| Formula | Case | Theory | Remark | Initial-state Al 2p core-level shift (CLS) in binding energy vs. pristine bulk, mean over 2 atoms 2.7 Å from the defect centre [eV] | Initial-state Al 2p core-level shift (CLS) in binding energy vs. pristine bulk, mean over 2 atoms 2.9 Å from the defect centre [eV] | Initial-state Al 2p core-level shift (CLS) in binding energy vs. pristine bulk, mean over 2 atoms 3.4 Å from the defect centre [eV] | Initial-state ΔBE(Al 2p) vs. defect-free crystal (single atom at r = 3.7 Å from defect center) [eV] | Initial-state ΔBE(Al 2p) vs. defect-free crystal (single atom at r = 3.9 Å from defect center) [eV] |
|---|---|---|---|---|---|---|---|---|
| AlN (aluminium nitride) | nearest-neighbor Ga<sub>Al</sub>–Hf<sub>Al</sub> pair, charge -1 | r2SCAN | such values missed their lab check, which had only other elements | -0.42 | -0.70 | -0.35 | -0.59 | -0.59 |